Simulation summary

Li5InSe4 (Pmmn)
functional: DFT (r2SCAN)
enthalpy of formation: -1.2 eV atom⁻¹